DFT results

amorphous phase of InGaZnO4 (3 K/ps quench), O atom (bonded to 2 In and 1 Zn; 3.66 Å from the defect) at an O vacancy holding one H (charge -1; as H on metal; the missing O was bonded to 2 In and 1 Zn; nearest metals In at 1.8 Å, In at 1.8 Å, Zn at 2.0 Å, Ga at 3.0 Å and Ga at 3.4 Å) by LAK on r2SCAN geometries (remark: such values missed their lab check; a learned potential made the glass; metals trap two of the electrons, and in HSE06 such forms are almost never as stable as charge +1) -> quadrupole coupling C_Q of ¹⁷O 4.32 MHz